Compound	Space group	Theory	Remark	Enthalpy of formation [eV atom⁻¹]
Li₂InGaTe₄	No. 82	PET-OMat-S (machine-learned potential)	-	-0.64
LiInO2	I-42d	r2SCAN+D3(BJ)	-	-1.89
Cd₂MgZnS₂Se₂	No. 6	DFT (PBEsol)	-	-0.81
Mg₂HfRh₄In	No. 123	DFT (r2SCAN)	-	-0.79
Ca2BiBr	R-3m	PET-MAD-S 1.6 (machine-learned potential)	-	-1.53
BaCaBiAsO₆	No. 146	MACE-MPA-0+D3(BJ) (machine-learned potential)	-	-2.17
LaNi₂Ga	No. 166	r2SCAN-L	-	-0.53
AlMo₅	No. 65	RPA@r2SCAN	-	-0.06
TaGe2	P4/nmm	WC	-	-0.20
InB₅P₃Sb₃	No. 156	DFT (LDA)	-	0.09
SrScZn₂Ga₂	No. 164	PET-OMat-S (machine-learned potential)	-	-0.48
Nb₂WTiSi₄	No. 25	rVV10	doubtful: it includes the strain energy of another functional's geometry	-0.19
WSn₂S₂Se₄	No. 156	rVV10	-	-0.27
ZrTiGe	No. 139	optB88-vdW	-	-0.72
TiWSSe₃	No. 156	MACE-MPA-0 (machine-learned potential)	doubtful: it includes the strain energy of another functional's geometry	-0.71
TiPdZnIn	No. 216	PET-OMat-S (machine-learned potential)	-	-0.34